DFT results

## hexagonal Nd2(O2)3 (#175)
HSE06 results
remark: 4f levels left out
calculated band gap: 4.51 eV